Be2RhNi (Fm-3m)
functional: phonons alone in r2SCAN, at 300 K
electron mean free path λ at room temperature (r2SCAN): 25.7 nm

Ag3O (P-31m)
functional: r2SCAN+rVV10, from the optical spectrum
plasma frequency of the conduction electrons: 1.92 eV

Lu3MgN (Pm-3m)
functional: r2SCAN+rVV10
calculated energy band gap: 0.00 eV

Hg2Ca2Te (R-3m)
functional: DFT (r2SCAN)
volume: 29.1 Å³/atom